Q: What does PW6B95-D3(BJ)//ωB97X-D3(BJ) give for the gas-phase reaction HF + SiH(NH2)3 → H2 + SiF(NH2)3 (second reactant: a molecular model of a hydride on nitride; surface modeled: silicon nitride) (remark: not checked against measurements)?
A: The activation enthalpy at 298 K relative to the separated reactants on the singlet surface is 74.5 kJ/mol.

Task: estimate the a collision-limit estimate on ωB97M(2)//PBE0-D3(BJ) result for the gas-phase reaction MoF5 → MoF4 + F (remark: not checked against measurements).
Answer: log₁₀ of the upper-bound high-pressure-limit rate coefficient in s⁻¹ at 200 °C -26.5, log₁₀ of the upper-bound high-pressure-limit rate coefficient in s⁻¹ at 300 °C -18.9 and log₁₀ of the upper-bound high-pressure-limit rate coefficient in s⁻¹ at 400 °C -13.6

Q: What does ωB97M-V//r2SCAN+rVV10 give for AlEt3 adsorbed on a free monolayer of WSe2 (coverage 0.66 per nm², intact) (remark: not checked against measurements; counts from the monomer, though the vapour can be largely dimers)?
A: The adsorption energy (negative if bound) is -0.90 eV.

Q: What does RPBE//rev-vdW-DF2 give for the reaction Mo(C6H6)(CO)3(g) + 3/4 CH3CH(CH3)OH(g) → Mo(s) + 5/4 C6H6(g) + 3/4 CH3C(CH3)O(g) + 3/2 CO2(g) (remark: this method missed its lab check, putting depositions too far uphill)?
A: The electronic energy change of the reaction, ΔE is -1.05 eV, the free energy of reaction, ΔGr, at 200 °C and a partial pressure of 1 bar for each gas is -2.15 eV, the free energy of reaction, ΔGr, at 300 °C and a partial pressure of 1 bar for each gas is -2.37 eV and the free energy of reaction, ΔGr, at 400 °C and a partial pressure of 1 bar for each gas is -2.58 eV.

Task: estimate the hybrid DFT (HSE06) result for a pair made of O on the N site and F at the O position in N2 O1 Si2 (space group Cmc2_1) (in its lowest form at each charge) (remark: not checked against measurements).
Answer: (0/2-) thermodynamic transition level above the valence band edge 5.33 eV, pressure coefficient of ε(0/-2) − EV 25 meV/GPa and d[EC − ε(0/-2)]/dP 33 meV/GPa

Q: What does r2SCAN + T-matrix give for the N vacancy in beta-Si3N4 (space group P6_3/m) (2c (on the threefold axis) N site, charge +1) (remark: not checked against measurements; the defect's scattering is probably a little low; a weak resonance can come from the cell's size; this method makes the pure crystal's conductivity far too high; a lower structure may have been missed; this charge state may not be the stable one)?
A: The resonant frequency of phonon–defect scattering is 4.5 THz.

Q: What does transition-state theory on r2SCAN+rVV10 give for the reaction [C4H10O3P]H* + Hf(NMe2)4 → [C4H10O3P]Hf(NMe2)3* + HNMe2 (Hf(NMe2)4 = tetrakis(dimethylamido)hafnium) at a full inhibitor layer of butylphosphonic acid (bound by BuPO3H2 + OH* → PC4H10O3* + H2O; 4.5 per nm²) on hydroxylated monoclinic ZrO2(-111) with 4.5 bridging OH nm⁻² (1.33 nm² cell, gas at 10 Pa) (remark: not checked against measurements; an unconfirmed saddle; the reference layer relaxed to a lower form; with estimated vibrations)?
A: The Arrhenius activation energy for reaction from the adsorbed state (250 °C) is 0.42 eV, the log₁₀ of the Arrhenius prefactor for the surface reaction starting from the adsorbed state, in s⁻¹, at 250 °C is 9.9, the log10 of the rate constant from the adsorbed state in s⁻¹ at 250 °C is 5.8 and the log10 of the reactive sticking coefficient at 250 °C is -7.0.

Task: estimate the ωB97X-D3(BJ) result for the gas-phase protolysis Ir(MeCp)(cod) + HI → Ir(cod)I + MeCpH (MeCpH: 1-methylcyclopentadiene, cod: 1,5-cyclooctadiene).
Answer: distance between the Ir and C atoms of the reacting bond in the first reactant 2.20 Å, first-reactant Mayer bond order for the Ir–C bond that undergoes reaction 1.95, Hirshfeld partial charge on the Ir atom of the first reactant 0.19 e, second reactant's reacting H–I bond length 1.61 Å and Mayer bond order of the reacting H-I bond in the second reactant 0.99

Q: What does ωB97M-V//ωB97X-D3(BJ) give for the gas-phase dissociation Ru(O)H⁻ → RuO⁻ + H (remark: not checked against measurements; a ground state's spin is unsure)?
A: The reaction energy for dissociation at 0 K is 2.85 eV.

Q: What does ωB97X-D3(BJ) give for gaseous ZrEtCl3⁻ (doublet, anion of: trichloro(ethyl)zirconium)?
A: The Hirshfeld spin population ρ_spin of each Cl is 0.04.

Task: estimate the rev-vdW-DF2//r2SCAN+rVV10 result for the reaction Hf(NMe2)4 → Hf(NMe2)3* + NMe2* (Hf(NMe2)4 = tetrakis(dimethylamido)hafnium) at a full inhibitor layer of ethanol (bound by EtOH → C2H5O* + ½ H2; 5.7 per nm²) on clean ruthenium (0001) surface (1.57 nm² cell) (remark: not checked against measurements; from a constrained structure, not a true saddle; the inhibitors move aside, over an unknown barrier).
Answer: ETS − E(separated reactants) 2.40 eV, activation barrier from the adsorbed state 2.95 eV and ΔETS = ETS(with inhibitor) − ETS(without inhibitor), best site on each surface 4.96 eV

Task: estimate the DFT (r2SCAN) result for an O atom (neighbours In at 1.97 Å (which has 5 O), In at 2.08 Å (6 O), In at 2.12 Å (6 O); 3.8 Å from the defect) at an O vacancy (charge +2; the missing O was bonded to 3 In and 1 Zn; nearest metals In at 2.1 Å, Zn at 2.5 Å, In at 2.6 Å, In at 2.6 Å and In at 3.5 Å) in amorphous InZnO_x (In/Zn = 1/1) (remark: not checked against measurements; a learned potential made the glass; includes a lasting rearrangement of the glass; without the cell's charged background, about 0.2 eV higher per unit of positive charge; with the core hole its sign may differ).
Answer: initial-state ΔBE(O 1s) vs. the O mean in the defect-free film -0.41 eV and O 1s BE shift (initial state only, same atom, defective minus pristine) -0.55 eV